DFT results

According to r2SCAN+rVV10, R-3m CuGaO2(01-12) on F-43m InAs(110) has a W_sep of 0.825 J m⁻², a smallest cross-interface atomic separation of 2.35 Å and an interface dipole potential step ΔV of 0.0584 eV.

According to r2SCAN+rVV10, the Li(100) (Im-3m)/Ta5N6(10-10) (P63/mcm) interface has a W_sep of 2.65 J m⁻², a smallest cross-interface atomic separation of 1.90 Å and a contact potential of -1.02 eV.

According to r2SCAN+rVV10, the TaB2(10-11) (P6/mmm)/ZnTe(110) (F-43m) interface (remark: this method failed a lab check: work of separation) has a W_sep of 0.920 J m⁻².

According to r2SCAN+rVV10, the FePt(001) (P4/mmm)/InGaP2(112) (P-4m2) [zincblende (110)] interface (remark: this method failed a lab check: work of separation) has a W_sep of 2.62 J m⁻².

At the r2SCAN+rVV10 level, the AlAs(110) (F-43m)/AgAlTe2(101) (I-42d) interface shows a W_sep of 0.613 J m⁻², a smallest cross-interface atomic separation of 2.46 Å and an interface dipole potential step ΔV of 0.0533 eV.

According to r2SCAN+rVV10, the ZrH2(101) (I4/mmm)/Al(100) (Fm-3m) interface has a W_sep of 2.16 J m⁻², a smallest cross-interface atomic separation of 2.09 Å and a contact potential of -0.489 eV.

According to r2SCAN+rVV10, the Ca2Nb2O7(110) (Fd-3m)/GeS(001) (Pnma) interface has a W_sep of 0.721 J m⁻², a smallest cross-interface atomic separation of 1.82 Å and an interface dipole potential step ΔV of -0.805 eV.

At the r2SCAN+rVV10 level, Fm-3m Cu(100) on Fm-3m ScN(100) (remark: this method failed a lab check: work of separation) shows a W_sep of 1.57 J m⁻².

According to r2SCAN+rVV10, the AgGaS2(110) (I-42d)/LiBr(110) (Fm-3m) interface has a W_sep of 0.397 J m⁻², a smallest cross-interface atomic separation of 2.46 Å and an interface dipole potential step ΔV of 0.889 eV.

At the r2SCAN+rVV10 level, the Nb(100) (Im-3m)/Xe(100) (Fm-3m) interface (remark: this method failed a lab check: work of separation) shows a W_sep of 0.193 J m⁻².

According to r2SCAN+rVV10, the InSe(0001) (R3m)/GeTe(111) (Fm-3m) interface has a W_sep of 0.360 J m⁻², a smallest cross-interface atomic separation of 3.29 Å and an interface dipole potential step ΔV of 0.119 eV.

According to r2SCAN+rVV10, the NiSb2(010) (Pnnm)/Na2HgO2(001) (I4/mmm) interface (remark: this method failed a lab check: work of separation) has a W_sep of 0.282 J m⁻².

According to r2SCAN+rVV10, the Zr3Te(101) (I-4)/Cu(110) (Fm-3m) interface, coincidence cell 2 has a W_sep of 2.78 J m⁻², a smallest cross-interface atomic separation of 2.48 Å and a contact potential of -1.02 eV.

According to r2SCAN+rVV10, bilayer TlSiTe3 (remark: this method failed a lab check: work of separation) has a work of separation W_sep of 0.316 J m⁻².

At the r2SCAN+rVV10 level, the W(110) (Im-3m)/AlGa3N4(010) (Cm) [wurtzite (11-20)] interface (remark: this method failed a lab check: work of separation) shows a W_sep of 3.18 J m⁻².

According to r2SCAN+rVV10, the Ca3AsN(100) (Pnma)/InGaP2(100) (P-4m2) [zincblende (110)] interface has a W_sep of 1.30 J m⁻², a smallest cross-interface atomic separation of 1.88 Å and an interface dipole potential step ΔV of -3.33 eV.